Computed values

At the r2SCAN+rVV10 level, LiZnPS4 (lithium zinc thiophosphate) (I-4, #82) shows a pressure derivative of the average refractive index (dn/dP) of 20.08 10⁻³ per GPa, a highest photoelastic stress coefficient of 41.8 per TPa, a maximum M2 (longitudinal acoustic mode) of 20.31 10⁻¹⁵ s³/kg and a max. Brillouin FOM (n⁷p²/ρv) of 813.4 10⁻⁹ m² s/kg.

According to r2SCAN+rVV10, Tl3MoO4(HSeO3)·2H2O (P1, #1) has a pressure derivative of the average refractive index (dn/dP) of 49.64 10⁻³ per GPa, a highest photoelastic stress coefficient of 29.73 per TPa, a maximum M2 (longitudinal acoustic mode) of 102.3 10⁻¹⁵ s³/kg and a max. Brillouin FOM (n⁷p²/ρv) of 790.1 10⁻⁹ m² s/kg.

At the DFT (r2SCAN) level, SrHI (strontium hydride iodide) (P4/nmm, #129) shows a pressure derivative of the average refractive index (dn/dP) of 89.18 10⁻³ per GPa, a highest photoelastic stress coefficient of 73.64 per TPa and a maximum M2 (longitudinal acoustic mode) of 473 10⁻¹⁵ s³/kg.

According to r2SCAN+rVV10, KZnP (potassium zinc phosphide) (P6_3/mmc, #194) has a pressure derivative of the average refractive index (dn/dP) of -2.79 10⁻³ per GPa, a highest photoelastic stress coefficient of 18.04 per TPa, a maximum M2 (longitudinal acoustic mode) of 17.66 10⁻¹⁵ s³/kg and a max. Brillouin FOM (n⁷p²/ρv) of 166 10⁻⁹ m² s/kg.

According to DFT (r2SCAN), SrZnAsF (P4/nmm, #129) has a pressure derivative of the average refractive index (dn/dP) of -3.86 10⁻³ per GPa, a highest photoelastic stress coefficient of 31.7 per TPa and a maximum M2 (longitudinal acoustic mode) of 23.74 10⁻¹⁵ s³/kg.

According to DFT (r2SCAN), Li2IBr (I-42d, #122) has a pressure derivative of the average refractive index (dn/dP) of 23.17 10⁻³ per GPa, a highest photoelastic stress coefficient of 10.8 per TPa and a maximum M2 (longitudinal acoustic mode) of 13.59 10⁻¹⁵ s³/kg.

According to DFT (r2SCAN), Cs2AuF (cesium gold fluoride) (Pmmm, #47) has a pressure derivative of the average refractive index (dn/dP) of 50.09 10⁻³ per GPa, a highest photoelastic stress coefficient of 36.46 per TPa, a maximum M2 (longitudinal acoustic mode) of 125.27 10⁻¹⁵ s³/kg and a max. Brillouin FOM (n⁷p²/ρv) of 433.4 10⁻⁹ m² s/kg.

According to r2SCAN+rVV10, TlBS2 (R-3m) has a pressure derivative of the average refractive index (dn/dP) of 71.13 10⁻³ per GPa, a highest photoelastic stress coefficient of 44.54 per TPa, a maximum M2 (longitudinal acoustic mode) of 216.3 10⁻¹⁵ s³/kg and a max. Brillouin FOM (n⁷p²/ρv) of 2642.7 10⁻⁹ m² s/kg.

According to DFT (r2SCAN), KSrSb (potassium strontium antimonide) (Pnma, #62) has a pressure derivative of the average refractive index (dn/dP) of 3.27 10⁻³ per GPa, a highest photoelastic stress coefficient of 33.21 per TPa, a maximum M2 (longitudinal acoustic mode) of 16.41 10⁻¹⁵ s³/kg and a max. Brillouin FOM (n⁷p²/ρv) of 101.3 10⁻⁹ m² s/kg.

According to r2SCAN+rVV10, NaHS (sodium bisulfide) (R3m, #160) has a pressure derivative of the average refractive index (dn/dP) of 17.82 10⁻³ per GPa, a highest photoelastic stress coefficient of 58.8 per TPa, a maximum M2 (longitudinal acoustic mode) of 9.65 10⁻¹⁵ s³/kg and a max. Brillouin FOM (n⁷p²/ρv) of 350.3 10⁻⁹ m² s/kg.

According to r2SCAN+rVV10, Na3H3Se2S (P3m1, #156) has a pressure derivative of the average refractive index (dn/dP) of 22.24 10⁻³ per GPa, a highest photoelastic stress coefficient of 100.4 per TPa, a maximum M2 (longitudinal acoustic mode) of 18.13 10⁻¹⁵ s³/kg and a max. Brillouin FOM (n⁷p²/ρv) of 438.7 10⁻⁹ m² s/kg.

At the r2SCAN+rVV10 level, CaCN2 (R-3m) shows a pressure derivative of the average refractive index (dn/dP) of 6.00 10⁻³ per GPa, a maximum M2 (longitudinal acoustic mode) of 2.47 10⁻¹⁵ s³/kg and a max. Brillouin FOM (n⁷p²/ρv) of 535.3 10⁻⁹ m² s/kg.